First-principles data

fluorite-type platinum dialuminide
functional: r²SCAN+rVV10
crystal density: 8.09 g/cm3
energy relative to competing phases: -17 meV atom⁻¹
cohesive energy per atom: 5.46 eV/atom
total density of states (TDOS) at E_F: 0.38 per eV per atom
experimental value: density = 7.963 g/cm³ (X-ray)

KBiP2S6 (P21)
functional: r²SCAN+rVV10
crystal density: 3.49 g/cm3
energy relative to competing phases: -24 meV atom⁻¹
cohesive energy per atom: 3.54 eV/atom

cubic Al8As7N (No. 216)
functional: r²SCANh
crystal density: 3.77 g/cm3
energy relative to competing phases: 171 meV atom⁻¹

orthorhombic iron cobaltite (No. 74)
functional: r²SCAN+U
crystal density: 5.57 g/cm3
energy relative to competing phases: 29 meV atom⁻¹

LiI·H2O (Pmma)
functional: r²SCAN+rVV10
crystal density: 3.32 g/cm3
energy relative to competing phases: -5 meV atom⁻¹
cohesive energy per atom: 3.34 eV/atom
experimental value: LiI(H2O) (phase not stated): density = 3.13 g/cm³

orthorhombic Ca2Cu2Ge3 (No. 63)
functional: r²SCAN
crystal density: 5.34 g/cm3
energy relative to competing phases: 32 meV atom⁻¹
cohesive energy per atom: 3.85 eV/atom
total density of states (TDOS) at E_F: 0.31 per eV per atom

orthorhombic Nb4AgC2 (No. 63)
functional: r²SCAN
crystal density: 8.25 g/cm3
cohesive energy per atom: 6.59 eV/atom
total density of states (TDOS) at E_F: 0.403 per eV per atom

Mo9Se11 (Cmcm)
functional: r²SCAN
crystal density: 6.45 g/cm3
energy relative to competing phases: 60 meV atom⁻¹
cohesive energy per atom: 4.48 eV/atom
total density of states (TDOS) at E_F: 0.55 per eV per atom

tetragonal TiPt2Cu (No. 123)
functional: r²SCAN
crystal density: 14.52 g/cm3
energy relative to competing phases: 142 meV atom⁻¹
cohesive energy per atom: 5.67 eV/atom
total density of states (TDOS) at E_F: 0.92 per eV per atom

tetragonal Cu3Au5 (No. 123)
functional: r²SCAN
crystal density: 15.94 g/cm3
energy relative to competing phases: 0 meV atom⁻¹
cohesive energy per atom: 3.65 eV/atom
total density of states (TDOS) at E_F: 0.28 per eV per atom

anti-K2NiF4-type Ca4Bi2O
functional: r²SCAN+rVV10
crystal density: 5.41 g/cm3
energy relative to competing phases: -65 meV atom⁻¹
cohesive energy per atom: 4.16 eV/atom

gurimite (barium orthovanadate)
functional: r²SCAN+U
crystal density: 5.16 g/cm3
energy relative to competing phases: -140 meV atom⁻¹
experimental value: density = 5.14 g/cm³ (hexagonal, 298 K)

orthorhombic BiSc6Se4 (No. 63)
functional: r²SCAN
crystal density: 5.52 g/cm3
energy relative to competing phases: 45 meV atom⁻¹
cohesive energy per atom: 4.79 eV/atom
total density of states (TDOS) at E_F: 0.72 per eV per atom

Cu2PSe3 (Imm2)
functional: r²SCAN+rVV10
crystal density: 5.40 g/cm3
energy relative to competing phases: 41 meV atom⁻¹
cohesive energy per atom: 3.46 eV/atom
total density of states (TDOS) at E_F: 0.21 per eV per atom

rhombohedral LiZn14Ge16SbO48 (No. 146), NSP calculation
functional: r²SCANh
crystal density: 6.23 g/cm3

orthorhombic SrYCuTe3 (No. 62)
functional: r²SCAN+rVV10
crystal density: 5.86 g/cm3
energy relative to competing phases: -19 meV atom⁻¹
cohesive energy per atom: 4.41 eV/atom

trigonal U2C2Se (No. 164)
functional: r²SCAN+rVV10
crystal density: 10.83 g/cm3
energy relative to competing phases: 163 meV atom⁻¹
cohesive energy per atom: 6.67 eV/atom
total density of states (TDOS) at E_F: 0.19 per eV per atom

Ba24MnMo7O48 (P1)
functional: r²SCAN
crystal density: 6.18 g/cm3
energy relative to competing phases: 22 meV atom⁻¹
cohesive energy per atom: 5.61 eV/atom

orthorhombic LiAgZn6 (No. 25)
functional: r²SCAN
crystal density: 7.33 g/cm3
energy relative to competing phases: 17 meV atom⁻¹
cohesive energy per atom: 1.76 eV/atom
total density of states (TDOS) at E_F: 0.22 per eV per atom

monazite praseodymium phosphate
functional: r²SCAN+rVV10
crystal density: 5.29 g/cm3
energy relative to competing phases: -255 meV atom⁻¹

orthorhombic SrMg4Ag (No. 51)
functional: r²SCAN
crystal density: 3.11 g/cm3
energy relative to competing phases: 17 meV atom⁻¹
cohesive energy per atom: 2.05 eV/atom
total density of states (TDOS) at E_F: 0.48 per eV per atom

cubic Zr3AlO (No. 221)
functional: r²SCAN+rVV10
crystal density: 6.06 g/cm3
energy relative to competing phases: 157 meV atom⁻¹
cohesive energy per atom: 6.20 eV/atom
total density of states (TDOS) at E_F: 1.01 per eV per atom

monoclinic Ba15CaCu16O24 (No. 8)
functional: r²SCAN
crystal density: 5.00 g/cm3
energy relative to competing phases: 54 meV atom⁻¹
cohesive energy per atom: 4.75 eV/atom

AlNbO4 (Pbcn)
functional: r²SCAN
crystal density: 5.07 g/cm3
energy relative to competing phases: 17 meV atom⁻¹
cohesive energy per atom: 6.64 eV/atom